DFT results

We ran DFT-r2SCAN on a P-for-S substitution (PS) in zincblende ZnS (space group F$\bar{4}$3m) (charge +3, C1 symmetry, local vibrational mode: the 2nd highest of 4 found about its light atoms, mainly a stretch of S-P) (remark: the defect has a further local mode, which wasn't calculated; the cell may be too small) and found that its share of the mode's kinetic energy (on the defect's P) is 0.48, its share of the mode's kinetic energy (on an S 2.19 Å from the defect's P) is 0.42, its share of the mode's kinetic energy (on an S 2.17 Å from the defect's P) is 0.04 and its angle of the motion from a ⟨110⟩ direction (for the defect's P) is 19 degrees. When an O–O defect pair (OS–OS) in 2H-MoS$_2$ (space group P6$_3$/mmc) (2H polytype, at the measured lattice, charge 0, D3h symmetry, local vibrational mode: the highest of 4, shared by the defect's O and O) is calculated with DFT-r2SCAN, the share of the mode's kinetic energy (on one of the defect's two O) is 0.49, the share of the mode's kinetic energy (on the other of the defect's two O) is 0.49 and the angle of the motion from the c axis (for one of the defect's two O) is 0 degrees. When the complex formed by a vanadium-for-Si substitution and a C interstitial in 4H-SiC (space group P6$_3$mc) (4H polytype, charge +2, Cs symmetry, local vibrational mode: the 3rd highest of 3 found about its light atoms, mostly of atoms other than the defect's C, in a phonon gap) is calculated with DFT-r2SCAN (remark: further local modes may be missing), the share of the mode's kinetic energy (on a C 1.47 Å from the defect's C) is 0.22, the share of the mode's kinetic energy (on a C 1.44 Å from the defect's C) is 0.12, the share of the mode's kinetic energy (on a nearby Si, the higher in share of 2 such) is 0.07, the share of the mode's kinetic energy (on a nearby Si, the lower in share of 2 such) is 0.06 and the share of the mode's kinetic energy (on the defect's C) is 0.06. When a Mg–P defect pair (MgIn–PIn) in cubic InP (space group F$\bar{4}$3m) (charge -1, C1 symmetry, local vibrational mode: the 14th highest of 14 found about its light atoms, in a phonon gap) is calculated with DFT-r2SCAN (remark: further local modes may be missing), the share of the mode's kinetic energy (on the defect's Mg) is 0.27, the share of the mode's kinetic energy (on a P 2.51 Å from the defect's Mg, the higher in share of 2 such) is 0.14, the share of the mode's kinetic energy (on the defect's P) is 0.08, the share of the mode's kinetic energy (on a nearby In, the higher in share of 2 such) is 0.08, the share of the mode's kinetic energy (on a nearby In, the lower in share of 2 such) is 0.08 and the share of the mode's kinetic energy (on a P 2.51 Å from the defect's Mg, the lower in share of 2 such) is 0.07. We ran DFT-r2SCAN on an Al–N defect pair (AlY–NO) in bixbyite Y$_2$O$_3$ (charge +4, C1 symmetry, local vibrational mode: the 2nd highest of 6, an asymmetric O-N-O stretch) and found that its share of the mode's kinetic energy (on the defect's N) is 0.61, its share of the mode's kinetic energy (on an O 1.38 Å from the defect's N) is 0.22, its share of the mode's kinetic energy (on an O 1.33 Å from the defect's N) is 0.14 and its angle of the motion from a ⟨100⟩ direction (for the defect's N) is 22 degrees. When an Al–N defect pair (Al$_\text{Ga}$–N$_\text{i}$) in α-GaN (charge +3, C3v symmetry, local vibrational mode: the 4th highest of 6, shared by the defect's Al and N, in a phonon gap) is calculated with DFT-r2SCAN, the share of the mode's kinetic energy (on the defect's Al) is 0.43, the share of the mode's kinetic energy (on an N 2.18 Å from the defect's Al) is 0.20, the share of the mode's kinetic energy (on an N 1.12 Å from the defect's N) is 0.11, the share of the mode's kinetic energy (on the defect's N) is 0.10 and the angle of the motion from the c axis (for the defect's Al) is 0 degrees. When a P–Si defect pair (PGe–SiGe) in Ge-I (at the measured lattice, charge +1, C3v symmetry, local vibrational mode: the 2nd highest of 3, 2-fold degenerate) is calculated with DFT-r2SCAN, the share of the mode's kinetic energy (on the defect's Si) is 0.73, the share of the mode's kinetic energy (on the defect's P) is 0.09, the share of the mode's kinetic energy (on a Ge 2.42 Å from the defect's Si, the highest in share of 3 such) is 0.05, the share of the mode's kinetic energy (on a Ge 2.42 Å from the defect's Si, the 2nd highest in share of 3 such) is 0.05 and the share of the mode's kinetic energy (on a Ge 2.42 Å from the defect's Si, the 3rd highest in share of 3 such) is 0.05. We ran DFT-r2SCAN on a C–vacancy defect pair (CAs–VAs) in zincblende AlAs (charge 0, Cs symmetry, local vibrational mode: the 10th highest of 11 found about its light atoms, mostly of atoms other than the defect's C, in a phonon gap) (remark: the defect has a further local mode, which wasn't calculated) and found that its share of the mode's kinetic energy (on an Al 2.04 Å from the defect's C, the highest in share of 3 such) is 0.21, its share of the mode's kinetic energy (on an Al 2.04 Å from the defect's C, the 2nd highest in share of 3 such) is 0.20, its share of the mode's kinetic energy (on the defect's C) is 0.10, its share of the mode's kinetic energy (on an Al 2.04 Å from the defect's C, the 3rd highest in share of 3 such) is 0.09, its share of the mode's kinetic energy (on a nearby As, the higher in share of 2 such) is 0.07 and its share of the mode's kinetic energy (on a nearby As, the lower in share of 2 such) is 0.07. We ran DFT-r2SCAN on a C–H defect pair (C$_\text{As}$–H$_\text{i}$) in c-BAs (charge 0, C3v symmetry, local vibrational mode: the 2nd highest of 9, shared by the defect's H and C, 2-fold degenerate) and found that its share of the mode's kinetic energy (on the defect's H) is 0.50, its share of the mode's kinetic energy (on the defect's C) is 0.31, its share of the mode's kinetic energy (on a B 1.70 Å from the defect's C, the highest in share of 3 such) is 0.06, its share of the mode's kinetic energy (on a B 1.70 Å from the defect's C, the 2nd highest in share of 3 such) is 0.06 and its share of the mode's kinetic energy (on a B 1.70 Å from the defect's C, the 3rd highest in share of 3 such) is 0.06. We ran DFT-r2SCAN on a B–vacancy defect pair (BGa–VAs) in zincblende GaAs (charge +1, Cs symmetry, local vibrational mode: the 2nd highest of 3) and found that its share of the mode's kinetic energy (on the defect's B) is 0.93, its share of the mode's kinetic energy (on an As 2.06 Å from the defect's B) is 0.04 and its angle of the motion from a ⟨111⟩ direction (for the defect's B) is 19 degrees. When a Be-for-In substitution (BeIn) in c-In$_2$O$_3$ (charge -1, C1 symmetry, local vibrational mode: the highest of 3 found about its light atoms, mainly a stretch of O-Be) is calculated with DFT-r2SCAN, the share of the mode's kinetic energy (on the defect's Be) is 0.68, the share of the mode's kinetic energy (on an O 1.60 Å from the defect's Be) is 0.20, the share of the mode's kinetic energy (on an O 1.62 Å from the defect's Be) is 0.04 and the angle of the motion from a ⟨110⟩ direction (for the defect's Be) is 16 degrees. When a N–Sc defect pair (NO–ScHf) in HfZrO$_4$ (space group Pc) (polar orthorhombic phase, Hf and Zr in alternate (001) planes, charge +2, at a 3-fold site of O, C1 symmetry, local vibrational mode: the only one) is calculated with DFT-r2SCAN, the share of the mode's kinetic energy (on the defect's N) is 0.65, the share of the mode's kinetic energy (on an O 1.46 Å from the defect's N) is 0.20 and the share of the mode's kinetic energy (on an O 1.47 Å from the defect's N) is 0.14.